Computed values

* Pm3FeO6 (No. 36): r²SCAN+U (remark: 4f levels left out) calculated band gap 3.19 eV
* Na3PaSn2S6 (No. 12): r²SCAN shifted to the HSE06 gap refractive index at 589 nm (perpendicular to the ab plane) 2.50, refractive index at 589 nm (along b) 2.99, refractive index at 589 nm (along a) 2.99
* CrO2F2 (P21/c): GW (G0W0@r²SCAN) calculated least direct gap 5.51 eV, quasiparticle weight at valence top 0.73, quasiparticle weight at conduction bottom 0.74
* MgBi (P212121): r²SCAN+SOC r2SCAN gap with the coupling 0.00 eV
* Pd2Cu3Ag2 (C2/m): r2SCAN volume 14.1 Å³/atom
* BiNiSe (No. 156): r²SCAN+rVV10 mean Bader charge (Bi) 0.51 e, mean Bader charge (Ni) 0.04 e, mean Bader charge (Se) -0.55 e
* CoPt (No. 141): r2SCAN interband ε2 (0.5 eV) 78, interband ε2 (0.75 eV) 52, interband ε2 (1 eV) 41, interband ε2 (1.25 eV) 36, interband ε2 (1.5 eV) 33, interband ε2 (2 eV) 28
* CuMn3O8 (R-3m): r²SCAN+U energy of formation -1.34 eV/atom
* C14H12CdN8S2 (No. 15): r²SCAN+rVV10 gap slope with pressure -3.8 meV/GPa, calculated gap slope with log volume 0.06 eV, calculated least direct gap slope with log volume 0.10 eV, hydrostatic bulk modulus 16.2 GPa
* TiRu6Si5 (No. 65): r2SCAN mean Bader basin volume (Ti) 8.3 Å³, mean Bader basin volume (Ru) 15.5 Å³, mean Bader basin volume (Si) 10.1 Å³
* TiRhPtSn (No. 119): r2SCAN calculated band gap 0.00 eV
* Y2Ru5Ga9 (No. 139), 99Ru Mössbauer spectrum: r2SCAN mean isomer shift against Ru metal -0.56 mm/s
* Sr2PtGa4Ge3 (No. 115): r2SCAN mean Bader basin volume (Sr) 19.2 Å³, mean Bader basin volume (Pt) 26.8 Å³, mean Bader basin volume (Ga) 18.4 Å³, mean Bader basin volume (Ge) 24.3 Å³
* La8Pd5Au (No. 82): r2SCAN mean Bader basin volume (La) 24.9 Å³, mean Bader basin volume (Pd) 31.8 Å³, mean Bader basin volume (Au) 34.8 Å³
* Ba2OSe (No. 129): r²SCAN+rVV10 mean Bader basin volume (Ba) 27.2 Å³, mean Bader basin volume (O) 15.6 Å³, mean Bader basin volume (Se) 46.2 Å³
* Ca2PdGe (No. 11): r2SCAN quadrupole coupling size (Ge) 17.4 MHz, highest NQR line (Ge) 2.87 MHz